Calculated properties

Q: What does PBEsol+D4 give for TlAuTe2 (I-4m2, tetragonal) ((001)-plane biaxial strain: -2.25%) (remark: doubtful: the average over energy may be far from the value at the Fermi level itself, and can even change the other way)?
A: The density of states within about 0.2 eV of the Fermi level is 0.454 states/eV per atom.

Q: What does PBE give for a sheet of MoTe2 (+1% biaxial strain in its plane)?
A: The lowest optical phonon at the zone centre (negative if imaginary) is 113.6 cm⁻¹.

Q: What does LDA give for BiSbSe2Te (R3m) (+1.2% biaxial strain in the (0001) plane)?
A: The energy relative to the unstrained cell is 2.117 meV/atom and the mean in-plane stress, positive in tension is 0.992 GPa.

Q: What does r²SCAN give for Hf2Ti3N5 (Immm) (+0.8% biaxial strain in the (001) plane)?
A: The volume is 11 Å³/atom.